## Co₄Ru₃NiSi₃Ge (Pm, No. 6)
r2SCAN meta-GGA results
average DOS within approximately ±0.4 eV of the Fermi level: 0.744 states/eV per atom